Calculated properties

[DFT (r2SCAN)] BaVOF5 [Pbcm, No. 57]: energy above hull = 0.0 meV/atom, cohesive energy = 5.20 eV/atom, density = 4.15 g/cm³
[r²SCAN shifted to the HSE06 gap] AgTaO3 [P4/mbm]: refractive index at long wavelengths = 2.30, electronic permittivity = 5.27, refractive index at 589 nm = 2.39, birefringence at long wavelengths = 0.009, birefringence at 589 nm = 0.004, Abbe number = 17
[DFT (r2SCAN)] Ba2Au3Ga4Sn [P-4m2, No. 115]: states at the Fermi level = 0.46 per eV per atom
[r²SCAN+rVV10] Rb3Pu3SnTe8 [R-3m, No. 166]: spin polarisation of current = -45 %